Within GGA-PBEsol, interstitial F in Zr5RuSb2 (space group I4/mcm) is found to have a F binding energy (one added atom) of 4.58 eV, an excess volume of the cell with one added F atom over the pristine cell of 6.7 Å3 and a change in total magnetic moment of the cell on adding one F atom of 0.00 Bohr magnetons. Within r²SCAN, fluorine in an interstitial position in La$_{15}$Ni$_{8}$O$_{32}$ (space group No. 8) is found to have a F binding energy (one added atom) of 3.34 eV, an excess volume of the cell with one added F atom over the pristine cell of 6.8 Å3 and a change in total magnetic moment of the cell on adding one F atom of -1 Bohr magnetons.